First-principles data

formula & space group & case & theory & result \\
\hline
SrIn$_4$ & I4/mmm & wavelength: 633, thickness: 10 & DFT-PBEsol & yellowness (b*) -4; metric chroma (C*) 5; flat-surface absorptance averaged over the solar spectrum 33 %; T$_{vis}$ (daylight, 10 nm thick film) 12 %; photon-energy span of the hyperbolic band 0.20 eV; reflectance difference between polarizations at 633 nm 2 points \\
SrBiI & P4/nmm & wavelength: 633, thickness: 10 & DFT-PBE & yellowness (b*) 22; metric chroma (C*) 35; flat-surface absorptance averaged over the solar spectrum 45 %; T$_{vis}$ (daylight, 10 nm thick film) 81 %; photon-energy span of the hyperbolic band 1.88 eV; reflectance difference between polarizations at 633 nm 49 points \\
SrGe$_3$ & Pm$\bar{3}$m & wavelength: 532, thickness: 10 & DFT-PBEsol & yellowness (b*) 2; metric chroma (C*) 3; flat-surface absorptance averaged over the solar spectrum 19 %; T$_{vis}$ (daylight, 10 nm thick film) 14 %; photon-energy span of the hyperbolic band 0.00 eV; reflectance difference between polarizations at 532 nm 0 points \\
LiCuSn & P6$_3$/mmc & wavelength: 250, thickness: 10 & DFT-PBEsol & yellowness (b*) 2; metric chroma (C*) 2; flat-surface absorptance averaged over the solar spectrum 27 %; T$_{vis}$ (daylight, 10 nm thick film) 24 %; photon-energy span of the hyperbolic band 0.00 eV; reflectance difference between polarizations at 250 nm 8 points \\